First-principles data

reconstructed OH-terminated amorphous SiO2 surface with 0.7 HF/nm² added, recoil ejection of SiF(OH) from the surface, SiF(OH) with 2 Si-O bonds to the surface given a translational kick straight out along the normal, its Si starting 2.58 Å under the highest atom, in a 1.45 nm² cell at 0 K
functional: HSE06 on r2SCAN geometries
remark: not checked against measurements; a learned potential made the glass
neutral SiF(OH) removal energy at frozen geometry: 10.76 eV